DFT results

At the r²SCAN level, BaCu [P63/mmc] shows a magnetic moment of 0.00 μB/atom.
According to HSE06, Lu₆TeO₁₂ [R-3] has a formation energy per atom of -3.19 eV/atom.